Calculated properties

Q: What does r²SCAN give for orthorhombic La3Co3Zn (Cmcm, No. 63)?
A: The formation energy is -0.06 eV per atom.

Task: estimate the r2SCAN + spin-orbit coupling result for monoclinic Pb3(SeO3)2Cl2 (C2/c, No. 15).
Answer: energy separation of the spin-split valence bands 0.00 meV, valence-band spin-splitting coefficient α 0.00 eV Å, magnitude of the conduction-band spin splitting 0.00 meV and CB spin-splitting coefficient α 0.00 eV Å